monoclinic Sc$_4$Ga$_2$Ge$_3$O$_{15}$ (space group Cc, no. 9) by DFT (PBEsol) -> polycrystalline shear modulus in the Voigt-Reuss-Hill approximation 61.62 GPa, E$_{Hill}$ 162.7 GPa, highest Γ-point phonon frequency of the simulation cell 835.6 cm^-1, energy of mixing ΔE$_{mix}$ (reference states: Sc$_2$GeO$_5$ and Ga$_2$GeO$_5$, both in space group C2/c) 15.20 meV atom⁻¹, VRH Poisson's ratio 0.320, longitudinal wave velocity of the polycrystalline aggregate 7.240 km/s
tetragonal ZrNi$_8$ (space group I4/mmm, no. 139) by EAM (force field) -> polycrystalline shear modulus in the Voigt-Reuss-Hill approximation 71.15 GPa, E$_{Hill}$ 187.1 GPa, elastic stiffness constant C$_{11}$ 278.3 GPa, elastic stiffness constant C$_{12}$ 82.51 GPa, elastic stiffness constant C$_{13}$ 140.7 GPa, elastic stiffness constant C$_{33}$ 230.5 GPa
tetragonal Sc$_4$ZrZn (space group P4/mmm, no. 123) by PET-MAD-S 1.6 (machine-learned potential) -> polycrystalline shear modulus in the Voigt-Reuss-Hill approximation 29.09 GPa, E$_{Hill}$ 74.26 GPa, elastic stiffness constant C$_{11}$ 97.24 GPa, elastic stiffness constant C$_{12}$ 27.18 GPa, elastic stiffness constant C$_{13}$ 42.94 GPa, elastic stiffness constant C$_{33}$ 77.37 GPa
monoclinic ZrTi$_2$Pd$_3$GeSi$_2$ (space group Cm, no. 8) by SevenNet-l3i5 (machine-learned potential) -> polycrystalline shear modulus in the Voigt-Reuss-Hill approximation 34.63 GPa, E$_{Hill}$ 95.74 GPa, highest Γ-point phonon frequency of the simulation cell 307.6 cm^-1, energy of mixing ΔE$_{mix}$ (reference states: Ti$_3$Pd$_3$GeSi$_2$ and Zr$_3$Pd$_3$GeSi$_2$, both in space group Imm2) 12.08 meV atom⁻¹, VRH Poisson's ratio 0.383, longitudinal wave velocity of the polycrystalline aggregate 5.275 km/s
rhombohedral Bi$_6$TeO$_{12}$ (space group R$\bar{3}$, no. 148) by DFT (PBEsol) -> polycrystalline shear modulus in the Voigt-Reuss-Hill approximation 29.06 GPa, E$_{Hill}$ 79.31 GPa, elastic stiffness constant C$_{11}$ 128.3 GPa, elastic stiffness constant C$_{12}$ 72.06 GPa
tetragonal WMo$_8$ (space group I4/mmm, no. 139) by PET-OMat-S (machine-learned potential) -> polycrystalline shear modulus in the Voigt-Reuss-Hill approximation 114.8 GPa, E$_{Hill}$ 298.9 GPa, elastic stiffness constant C$_{11}$ 443.1 GPa, elastic stiffness constant C$_{12}$ 156.9 GPa, elastic stiffness constant C$_{13}$ 156.4 GPa, elastic stiffness constant C$_{33}$ 443.4 GPa
orthorhombic CaLa$_2$AgAu$_5$ (space group Amm2, no. 38) by PET-OMat-S (machine-learned potential) -> polycrystalline shear modulus in the Voigt-Reuss-Hill approximation 11.89 GPa, E$_{Hill}$ 33.46 GPa, highest Γ-point phonon frequency of the simulation cell 158.6 cm^-1, energy of mixing ΔE$_{mix}$ (reference states: CaLa$_2$Ag$_6$ and CaLa$_2$Au$_6$, both in space group P6/mmm) -11.86 meV atom⁻¹, VRH Poisson's ratio 0.408, longitudinal wave velocity of the polycrystalline aggregate 2.670 km/s
rhombohedral PdPt$_3$Te$_5$Se$_3$ (space group R3, no. 146) by DFT (r2SCAN) (remark: doubtful: differences from other cells or methods may come from unequal k-meshes, smearings or other settings) -> polycrystalline shear modulus in the Voigt-Reuss-Hill approximation 27.49 GPa, E$_{Hill}$ 75.32 GPa
tetragonal HgZn$_2$Te$_3$ (space group I$\bar{4}$m2, no. 119) by PET-MAD-S 1.6 (machine-learned potential) -> polycrystalline shear modulus in the Voigt-Reuss-Hill approximation 20.18 GPa, E$_{Hill}$ 52.63 GPa, elastic stiffness constant C$_{11}$ 75.09 GPa, elastic stiffness constant C$_{12}$ 21.42 GPa, elastic stiffness constant C$_{13}$ 36.50 GPa, elastic stiffness constant C$_{33}$ 63.08 GPa
monoclinic MgZnGe$_3$O$_8$ (space group Cm, no. 8) by DFT (PBEsol) -> polycrystalline shear modulus in the Voigt-Reuss-Hill approximation 60.05 GPa, E$_{Hill}$ 159.6 GPa, VRH Poisson's ratio 0.329
monoclinic MgCd$_4$SeTe$_4$ (space group Cm, no. 8) by PET-MAD-S 1.6 (machine-learned potential) -> polycrystalline shear modulus in the Voigt-Reuss-Hill approximation 12.36 GPa, E$_{Hill}$ 33.52 GPa, VRH Poisson's ratio 0.356, longitudinal wave velocity of the polycrystalline aggregate 3.243 km/s, transverse sound velocity v$_t$ of the polycrystalline aggregate 1.532 km/s, elastic Debye temperature θ$_D$ 159.2 K
monoclinic lanthanum yttriate (LaYO$_3$) (space group C2/m, no. 12) by hybrid DFT (HSE06) -> polycrystalline shear modulus in the Voigt-Reuss-Hill approximation 45.72 GPa, E$_{Hill}$ 122.8 GPa, energy of mixing ΔE$_{mix}$ (reference states: La$_2$O$_3$ and Y$_2$O$_3$, both in space group P$\bar{3}$m1) 27.06 meV atom⁻¹, VRH Poisson's ratio 0.343, longitudinal wave velocity of the polycrystalline aggregate 5.594 km/s, transverse sound velocity v$_t$ of the polycrystalline aggregate 2.735 km/s
rhombohedral HfZr$_2$N (space group R$\bar{3}$m, no. 166) by PET-OMat-S (machine-learned potential) -> polycrystalline shear modulus in the Voigt-Reuss-Hill approximation 49.59 GPa, E$_{Hill}$ 130.5 GPa, elastic stiffness constant C$_{11}$ 237.4 GPa, elastic stiffness constant C$_{12}$ 72.42 GPa, elastic stiffness constant C$_{13}$ 60.05 GPa, elastic stiffness constant C$_{33}$ 209.0 GPa
orthorhombic MgCu$_2$SiTe$_4$ (space group Pmn2$_1$, no. 31) by MACE-MPA-0 (machine-learned potential) -> polycrystalline shear modulus in the Voigt-Reuss-Hill approximation 16.89 GPa, E$_{Hill}$ 45.10 GPa, highest Γ-point phonon frequency of the simulation cell 323.5 cm^-1, VRH Poisson's ratio 0.335, longitudinal wave velocity of the polycrystalline aggregate 3.692 km/s, transverse sound velocity v$_t$ of the polycrystalline aggregate 1.840 km/s
monoclinic Zr$_2$Nb$_2$Fe$_4$As$_3$P (space group Pm, no. 6) by PET-OMat-S (machine-learned potential) -> polycrystalline shear modulus in the Voigt-Reuss-Hill approximation 91.31 GPa, E$_{Hill}$ 236.1 GPa, highest Γ-point phonon frequency of the simulation cell 381.3 cm^-1, energy of mixing ΔE$_{mix}$ (reference states: ZrNbFe$_2$P$_2$ and ZrNbFe$_2$As$_2$, both in space group Pmn21) 4.430 meV atom⁻¹, VRH Poisson's ratio 0.293, longitudinal wave velocity of the polycrystalline aggregate 6.181 km/s
hexagonal Ca$_2$Cu$_3$Al (space group P6$_3$/mmc, no. 194) by PET-MAD-S 1.6 (machine-learned potential) -> polycrystalline shear modulus in the Voigt-Reuss-Hill approximation 26.31 GPa, E$_{Hill}$ 68.62 GPa, elastic stiffness constant C$_{11}$ 91.86 GPa, elastic stiffness constant C$_{12}$ 37.09 GPa, elastic stiffness constant C$_{13}$ 37.48 GPa, elastic stiffness constant C$_{33}$ 121.4 GPa
trigonal FrAgSnCl$_6$ (space group P312, no. 149) by hybrid DFT (HSE06) -> polycrystalline shear modulus in the Voigt-Reuss-Hill approximation 3.81 GPa, E$_{Hill}$ 10.36 GPa, elastic stiffness constant C$_{11}$ 20.77 GPa, elastic stiffness constant C$_{12}$ 13.22 GPa, elastic stiffness constant C$_{13}$ 7.97 GPa, elastic stiffness constant C$_{33}$ 14.67 GPa
monoclinic Hf$_3$BSe$_3$ (space group P2$_1$/m, no. 11) by SevenNet-l3i5 (machine-learned potential) -> polycrystalline shear modulus in the Voigt-Reuss-Hill approximation 45.73 GPa, E$_{Hill}$ 115.3 GPa, VRH Poisson's ratio 0.261, longitudinal wave velocity of the polycrystalline aggregate 3.902 km/s, transverse sound velocity v$_t$ of the polycrystalline aggregate 2.221 km/s, elastic Debye temperature θ$_D$ 270.6 K
orthorhombic Na$_2$AgI$_2$Cl (space group Immm, no. 71) by DFT-LDA -> polycrystalline shear modulus in the Voigt-Reuss-Hill approximation 11.18 GPa, E$_{Hill}$ 29.67 GPa, VRH Poisson's ratio 0.328, longitudinal wave velocity of the polycrystalline aggregate 3.057 km/s, transverse sound velocity v$_t$ of the polycrystalline aggregate 1.548 km/s, elastic Debye temperature θ$_D$ 173.7 K
monoclinic Sr$_3$CaAg$_8$ (space group C2, no. 5) by PET-OMAD-S (machine-learned potential) -> polycrystalline shear modulus in the Voigt-Reuss-Hill approximation 21.10 GPa, E$_{Hill}$ 55.36 GPa, highest Γ-point phonon frequency of the simulation cell 162.8 cm^-1, energy of mixing ΔE$_{mix}$ (reference states: CaAg$_2$ and SrAg$_2$, both in space group Imma) 3.756 meV atom⁻¹, VRH Poisson's ratio 0.312, longitudinal wave velocity of the polycrystalline aggregate 3.385 km/s
tetragonal W$_5$MoAl$_2$ (space group P$\bar{4}$m2, no. 115) by PET-OMat-S (machine-learned potential) -> polycrystalline shear modulus in the Voigt-Reuss-Hill approximation 117.1 GPa, E$_{Hill}$ 302.1 GPa, elastic stiffness constant C$_{11}$ 467.1 GPa, elastic stiffness constant C$_{12}$ 137.0 GPa, elastic stiffness constant C$_{13}$ 116.3 GPa, elastic stiffness constant C$_{33}$ 480.3 GPa
tetragonal Cd$_5$Hg$_3$Te$_8$ (space group P$\bar{4}$, no. 81) by PET-OMat-S (machine-learned potential) -> polycrystalline shear modulus in the Voigt-Reuss-Hill approximation 13.17 GPa, E$_{Hill}$ 34.91 GPa, elastic stiffness constant C$_{11}$ 43.42 GPa, elastic stiffness constant C$_{12}$ 28.27 GPa, elastic stiffness constant C$_{13}$ 28.16 GPa, elastic stiffness constant C$_{33}$ 43.47 GPa
AgSi2As3 (space group Cc) by DFT (r2SCAN) -> polycrystalline shear modulus in the Voigt-Reuss-Hill approximation 35.12 GPa, E$_{Hill}$ 90.66 GPa, highest Γ-point phonon frequency of the simulation cell 411.1 cm^-1, VRH Poisson's ratio 0.291, longitudinal wave velocity of the polycrystalline aggregate 4.961 km/s, transverse sound velocity v$_t$ of the polycrystalline aggregate 2.694 km/s
MgIn2SeSTe2 (space group P1) by DFT (r2SCAN) -> polycrystalline shear modulus in the Voigt-Reuss-Hill approximation 14.64 GPa, E$_{Hill}$ 37.46 GPa, energy of mixing ΔE$_{mix}$ (reference states: MgIn$_2$Se$_2$Te$_2$ and MgIn$_2$S$_2$Te$_2$, both in space group C2) 0.284 meV atom⁻¹, VRH Poisson's ratio 0.280, longitudinal wave velocity of the polycrystalline aggregate 3.214 km/s, transverse sound velocity v$_t$ of the polycrystalline aggregate 1.778 km/s
tetragonal Hf$_4$TiZn$_5$ (space group P4/mmm, no. 123) by PET-OMAD-S (machine-learned potential) -> polycrystalline shear modulus in the Voigt-Reuss-Hill approximation 40.12 GPa, E$_{Hill}$ 108.2 GPa, elastic stiffness constant C$_{11}$ 136.9 GPa, elastic stiffness constant C$_{12}$ 108.9 GPa, elastic stiffness constant C$_{13}$ 109.9 GPa, elastic stiffness constant C$_{33}$ 136.3 GPa
tetragonal Mg$_4$LaIr$_2$ (space group P4$_2$/mnm, no. 136) by PET-OMat-S (machine-learned potential) -> polycrystalline shear modulus in the Voigt-Reuss-Hill approximation 28.81 GPa, E$_{Hill}$ 76.48 GPa, elastic stiffness constant C$_{11}$ 101.4 GPa, elastic stiffness constant C$_{12}$ 45.09 GPa, elastic stiffness constant C$_{13}$ 68.90 GPa, elastic stiffness constant C$_{33}$ 106.2 GPa
monoclinic FePd$_2$Ni$_6$ (space group C2/m, no. 12) by MACE-MPA-0 (machine-learned potential) -> polycrystalline shear modulus in the Voigt-Reuss-Hill approximation 83.77 GPa, E$_{Hill}$ 219.5 GPa, VRH Poisson's ratio 0.310, longitudinal wave velocity of the polycrystalline aggregate 5.679 km/s, transverse sound velocity v$_t$ of the polycrystalline aggregate 2.980 km/s, elastic Debye temperature θ$_D$ 431.7 K
orthorhombic Fe$_{10}$Ga$_5$Sn (space group Immm, no. 71) by SevenNet-l3i5 (machine-learned potential) -> polycrystalline shear modulus in the Voigt-Reuss-Hill approximation 32.03 GPa, E$_{Hill}$ 88.90 GPa, highest Γ-point phonon frequency of the simulation cell 247.3 cm^-1, VRH Poisson's ratio 0.388, longitudinal wave velocity of the polycrystalline aggregate 4.619 km/s, transverse sound velocity v$_t$ of the polycrystalline aggregate 1.979 km/s
monoclinic Y$_3$CoTe (space group P2$_1$/m, no. 11) by PET-OMat-S (machine-learned potential) -> polycrystalline shear modulus in the Voigt-Reuss-Hill approximation 28.98 GPa, E$_{Hill}$ 74.13 GPa, VRH Poisson's ratio 0.279, longitudinal wave velocity of the polycrystalline aggregate 4.032 km/s, transverse sound velocity v$_t$ of the polycrystalline aggregate 2.233 km/s, elastic Debye temperature θ$_D$ 250.3 K
L12 Co$_3$Pd by EAM (force field) -> polycrystalline shear modulus in the Voigt-Reuss-Hill approximation 58.64 GPa, E$_{Hill}$ 158.2 GPa, elastic stiffness constant C$_{11}$ 215.0 GPa, elastic stiffness constant C$_{12}$ 154.1 GPa, elastic stiffness constant C$_{44}$ 90.76 GPa, VRH Poisson's ratio 0.349
triclinic Ni$_{10}$SiGe (space group P$\bar{1}$, no. 2) by SevenNet-l3i5 (machine-learned potential) -> polycrystalline shear modulus in the Voigt-Reuss-Hill approximation 61.79 GPa, E$_{Hill}$ 168.5 GPa, highest Γ-point phonon frequency of the simulation cell 287.3 cm^-1, energy of mixing ΔE$_{mix}$ (reference states: Ni$_5$Si and Ni$_5$Ge, both in space group C2/m) -0.701 meV atom⁻¹, VRH Poisson's ratio 0.364, longitudinal wave velocity of the polycrystalline aggregate 5.772 km/s
orthorhombic Ta$_4$Co$_5$IrAl$_6$ (space group Fmm2, no. 42) by PET-OMat-S (machine-learned potential) -> polycrystalline shear modulus in the Voigt-Reuss-Hill approximation 56.22 GPa, E$_{Hill}$ 151.8 GPa, highest Γ-point phonon frequency of the simulation cell 403.7 cm^-1, energy of mixing ΔE$_{mix}$ (reference states: Ta$_2$Co$_3$Al$_3$ and Ta$_2$Ir$_3$Al$_3$, both in space group P$\bar{4}$m2) 0.695 meV atom⁻¹, VRH Poisson's ratio 0.350, longitudinal wave velocity of the polycrystalline aggregate 4.923 km/s